Computed values

indium gallium oxide (amorphous, 2 In per 1 Ga), In atom (bonded to 7 O; to 6 O without the defect; 2.63 Å from the defect) at interstitial H (charge -1; as a hydroxyl; nearest metals In at 2.6 Å, In at 2.6 Å, Ga at 2.8 Å, Ga at 2.9 Å and In at 2.9 Å) by HSE06 on r2SCAN geometries (remark: such values missed their lab check, which had only other elements; a learned potential made the glass; it may ionize in a larger cell; metals trap two of the electrons, and in HSE06 such forms are almost never as stable as charge +1; includes a lasting rearrangement of the glass; the sign means little, as η is near 1) -> quadrupole coupling C_Q of ¹¹⁵In 160 MHz
amorphous mixed oxide of indium, gallium and zinc in the atomic proportions 1:3:6, O atom (bonded to 1 In and 2 Zn; 2.92 Å from the defect) at interstitial H (charge -1; as H on metal; nearest metals Zn at 1.6 Å, Zn at 1.7 Å, Zn at 2.9 Å, Zn at 3.1 Å and Zn at 3.2 Å) by LAK on r2SCAN geometries (remark: such values missed their lab check; a learned potential made the glass; usually not the lowest form at this charge; includes a lasting rearrangement of the glass) -> quadrupole coupling C_Q of ¹⁷O 4.22 MHz
wurtzite AlN [P63mc], Ca on Al's site next to Mg on Al's site, charge +1, spin 3/2, about Cs symmetry, nucleus: N with 2 Al at 1.86 to 1.87 Å, 1 Mg at 2.11 Å and 1 Ca at 2.20 Å, with the most spin by HSE06 (remark: a state with opposed spins is lower; the ground state is unsure) -> principal ¹⁴N hyperfine value (smallest in size) -5.33 MHz, principal ¹⁴N hyperfine value (middle in size) -5.71 MHz, principal ¹⁴N hyperfine value (largest in size) 29.8 MHz, core-polarization part of the isotropic ¹⁴N hyperfine coupling -11.8 MHz
SiH₂Cl₂ on CoSi₂(111), Si termination, precovered with 3.4 (EtCp) per nm², 1.49 nm² surface supercell by optB88-vdW//rev-vdW-DF2 (remark: the same calculation in rev-vdW-DF2 missed its lab check on clean surfaces; the layer has a lower arrangement that the search missed; the clean surface's cell may differ in width) -> change in adsorption energy from the clean surface (positive if weaker) -0.10 eV
ordered Hf₀.₅Zr₀.₅O₂ [Pc], Hᵢ-La_Hf associate, polar orthorhombic phase, Hf and Zr in alternate (001) planes, charge -2, atom: O with 2 Zr at 2.07 to 2.29 Å, 1 Hf at 2.14 Å, 1 La at 2.31 Å and 2 O at 2.38 to 2.39 Å, 2.2 Å from the defect by r2SCAN -> Bader charge of O (ground state) -1.33 e, change in the Bader charge of O (from the perfect crystal) -0.01 e
interstitial H near the interface of SiO2 on 4H-SiC(1-100), 1.8 Å into the amorphous SiO2 from interface 2, bonded to 1 O at charge +1, bonded to 1 C at charge -1 by HSE06 (remark: one site in one model; the H stays a proton, with its electrons on the stack's own atoms; this method missed its lab check; includes rebonding) -> mass-weighted displacement ΔQ between the charge states (+1/0) 7.5 amu^½ Å
α-cristobalite SiO2(101) with 4.9 single silanols per nm², C atom (in C7H9O3Ru; bonded to 3 C and Ru) of the adsorbed product of the step O-Ru(EtCp)* + O3 → O-Ru(EtCpO3)* (earlier: Ru(EtCp)(dmpd) binds at O-H and loses dmpd as Hdmpd; dmpd = 2,4-dimethylpentadienyl), coverage 0.61 per nm² by r2SCAN on r2SCAN+rVV10 geometries (remark: the product may have lower forms) -> Bader charge of C (ground state) -0.06 e, Bader charge of C (with the core hole, counting its charge) -1.06 e, adsorbate's gain of Bader electrons with the core hole (which overstates the charge transfer) 0.21
the reaction Ni(Me-amd)2* → Ni(Me-amd)* + Me-amd* on Al-terminated NiAl(100), Me-amd: N,N'-dimethylacetamidinate by harmonic transition-state theory on rev-vdW-DF2 (remark: this method missed its lab check on barriers) -> log10 of the forward rate constant in s⁻¹ (200 °C) 10.8, log10 of the forward rate constant in s⁻¹ (300 °C) 11.1, log10 of the forward rate constant in s⁻¹ (400 °C) 11.4, log10 of the backward rate constant in s⁻¹ (300 °C, per site at unit coverages) 3.1, log10 of the reaction probability per collision from the gas (300 °C) 0.0